Computed values

At the r2SCAN+rVV10 level, ZrV2S5 [C2/m] shows a mass density of 3.87 g/cm3, an energy above the convex hull of competing phases of 52 meV per atom, a cohesive energy Ec of 5.31 eV/atom and a DOS at EF of 0.28 per eV per atom.

At the r2SCAN+rVV10 level, NiP [P63/mmc, #194] shows a magnetization M of 0.00 Bohr magnetons per atom.